Calculated properties

According to HSE12s, trinickel tetraselenide (C2/m, monoclinic) (at the lattice parameters of Pd₃Se₄) has a DOS near EF (about ±0.2 eV) of 0.385 states/eV per atom.
According to PBEsol, ReRu2Sb (I4/mmm) has a DOS near EF (about ±0.2 eV) of 1.127 states/eV per atom and a mean Fermi velocity ⟨vF⟩ of 2.863 10⁵ m/s.
According to HSE06, V₄TiC₅ (R-3m, rhombohedral) (P = 1.5 GPa) has a DOS near EF (about ±0.2 eV) of 0.225 states/eV per atom.
According to SCAN, WSiC₂ (P6₃mc, hexagonal) has a DOS near EF (about ±0.2 eV) of 0.418 states/eV per atom.
According to mBEEF, AuAg₂Sb₄ (C2/m, monoclinic) has a DOS near EF (about ±0.2 eV) of 0.380 states/eV per atom.
At the r2SCAN+SOC level, iridium monosilicide (P2₁/c, monoclinic) ((001) plane strained biaxially by -2.4%) shows a DOS near EF (about ±0.2 eV) of 0.119 states/eV per atom.
According to HSE12s, Au₆AgAl₂ (Fmmm, orthorhombic) has a DOS near EF (about ±0.2 eV) of 0.216 states/eV per atom.
At the r2SCAN-L level, Ti₃Co₂Au₃ (P-62m, hexagonal) ([11-20], [0001] shear strain component = +2.25%) shows a DOS near EF (about ±0.2 eV) of 0.735 states/eV per atom.